DFT (r2SCAN) run on amorphous phase of InGaZnO₄ (270 K/ps quench), Zn atom (with a share of the trapped electrons; neighbours O at 1.98, 2.17 and 2.20 Å; nearest metal In at 2.58 Å; 1.57 Å from the defect) at an O vacancy holding one H (charge -1; as H on metal; the missing O was bonded to 1 In, 1 Ga and 1 Zn; nearest metals Zn at 1.6 Å, In at 2.0 Å, Ga at 2.5 Å, Zn at 3.1 Å and Zn at 3.5 Å) (remark: not checked against measurements; a learned potential made the glass; it may ionize in a larger cell; metals trap two of the electrons, and in HSE06 such forms are almost never as stable as charge +1; includes a lasting rearrangement of the glass; without the cell's charged background, about 0.2 eV higher per unit of positive charge; with the core hole its sign may differ) finished: Zn 1s BE shift (initial state only) vs. mean Zn BE of the defect-free film = 0.67 eV, defect-induced initial-state shift in the Zn 1s binding energy of the same atom = 0.59 eV